Cs2Ru2OF10 (P2/c), 99Ru Mössbauer spectrum / r2SCAN meta-GGA / ruthenium isomer shift referenced to metallic ruthenium: 0.07 mm/s / quadrupole coupling eQV_zz at the Ru site: -0.41 mm/s / Vzz(Ru): -5.24 ×10²¹ V/m² / η of the EFG at Ru: 0.33
Sc2Ni (P-62m) / r2SCAN meta-GGA / formation energy per atom: -0.29 eV/atom
TmNi₂Ge₂ (I4/mmm, No. 139) / r2SCAN meta-GGA / L* (CIELAB colour): 69 / a* coordinate in CIELAB color space: 3 / colour coordinate b*: -1 / chroma C*: 3
Zr₂MnPd (P4/mmm, No. 123) / r2SCAN meta-GGA / net magnetic moment μ: 0.45 μB/atom
K₃Ba₂NpO₆ (C2/m, No. 12) / r2SCAN+U / Np magnetic moment: 1.88 Bohr magnetons
AgCuVO₄ (Pnma, No. 62) / HSE06 hybrid DFT / calculated smallest direct gap: 3.01 eV
Tl₃Fe₂Cl₈ (P-1, No. 2) / r2SCAN+U+rVV10 / shortest Fe–Cl bond length: 2.24 angstrom / shortest Tl–Cl bond length: 3.08 angstrom
Y₄Bi₂Sb (I-42d, No. 122) / r2SCAN+rVV10 / size of the spin moment per yttrium atom with spin-orbit interaction included: 0.34 Bohr magnetons / total ms (with SOC): 2.83 μB per formula unit
TbCd₃ (P6₃/mmc, No. 194) / r2SCAN meta-GGA / unscreened plasma frequency: 4.30 eV / square root of the mean-square Fermi velocity: 5.88 ×10⁵ m/s / interconnect figure of merit ρλ: 16.7 ×10⁻¹⁶ Ω m² / lowest plasma frequency ωp: 4.19 eV / max. plasma freq.: 4.52 eV / resistivity–mean free path product along the best axis: 14.8 ×10⁻¹⁶ Ω m²
C₁₃H₁₂N₂O₃ (P-1, No. 2) / r2SCAN+rVV10 shifted to the HSE06 gap / refractive index at 589 nm for light polarized at 35° to b: 1.71 / refractive index n at 55° from [100] (λ = 589 nm): 1.75 / n(589 nm) at 29° from c: 1.98
Sc2RhZn (Pmma) / r2SCAN meta-GGA / reflectivity at 450 nm: 38 % / reflectivity at 550 nm: 44 % / reflectivity at 633 nm: 52 % / reflectivity at 650 nm: 54 %
Hg₂As₃Br (C2/c, No. 15) / HSE06 hybrid DFT / calculated band-gap energy: 1.46 eV
K2PtRh2O6 (C2/m) / r2SCAN shifted to the HSE06 gap / refractive index at 589 nm normal to the ab plane: 2.04 / refractive index along the b axis at 589 nm: 2.50 / refractive index na at 589 nm: 2.50
SrNF (C2/m, No. 12) / r2SCAN shifted to the HSE06 gap / calculated onset energy in excess of the band gap Eg: 0.33 eV / threshold energy for direct absorption of 10 per micrometer: 2.40 eV / optical absorption coefficient for vertical transitions at a wavelength of 589 nm: 0.00 per μm / limiting efficiency of a 0.5-micrometre-thick solar cell based on the direct absorption spectrum: 12.5 %
K₄P₂Se₆·4H₂O (Cmce, No. 64) / r2SCAN meta-GGA / energy separation ΔE to the next valence band: 0.00 eV
NaPaSe₂S (Cmcm, No. 63) / r2SCAN+SOC / spin splitting of the valence band: 0.00 meV / valence-band spin-splitting coefficient α: 0.00 eV Å / spin splitting of the conduction band: 0.00 meV / spin-splitting coefficient αCB: 0.00 eV Å
Ba2Ir4Sn3Sb (P-4m2) / r2SCAN meta-GGA / C_abs/V of a small sphere in water (400–700 nm): 23 μm²/μm³ / C_abs/V of a small sphere in water (700–1350 nm): 5.5 μm²/μm³
C₁₃H₁₂N₄O₄ (P2₁, No. 4) / r2SCAN+rVV10 shifted to the HSE06 gap / n∞: 1.88 / clamped-ion dielectric permittivity ε(∞): 3.55 / n(589 nm): 2.01 / birefringence in the long-wavelength limit: 0.454 / 589 nm birefringence: 0.602 / Vd: 7.0
HfNiRuZn (Pmmm, No. 47) / r2SCAN meta-GGA / 5d-projected electron count per Hf site in the occupied bands: 3.2 / occupied Hf 5d band center relative to the Fermi level: -3.26 eV / 3d-projected electron count per Ni site in the occupied bands: 8.9 / occupied Ni 3d band center relative to the Fermi level: -2.21 eV / 4d-projected electron count per Ru site in the occupied bands: 7.6 / occupied Ru 4d band center relative to the Fermi level: -2.61 eV
ordered Hf₂Ge₀.₅Si₀.₅ (I422, No. 97) / r2SCAN meta-GGA / density of states at the Fermi level with spin-orbit coupling: 0.37 per eV per atom
Ti4RuS8 (C2/m) / r2SCAN meta-GGA / average interband contribution to Im(ε) in the 800–2500 nm range: 16
BaLa₂Ni (R3m, No. 160) / r2SCAN meta-GGA / density of electronic states at εF: 0.91 per eV per atom
Y₂MnPt₃Si₄ (P-4m2, No. 115) / r2SCAN meta-GGA / Vzz(Y): 3.61 ×10²¹ V/m² / η of the EFG at Y: 0.20 / Vzz(Mn): -2.93 ×10²¹ V/m² / η of the EFG at Mn: 0.67 / magnitude of the Mn quadrupole coupling constant: 23.4 MHz / frequency of the uppermost Mn NQR line: 6.52 MHz
NaTlTcBr₆ (P-31c, No. 163) / r2SCAN+rVV10 / Vzz(Tc): -0.088 ×10²¹ V/m² / η of the EFG at Tc: 0.32 / magnitude of the Tc quadrupole coupling constant: 0.274 MHz / frequency of the uppermost Tc NQR line: 0.045 MHz / Vzz(Br): 33.5 ×10²¹ V/m² / η of the EFG at Br: 0.20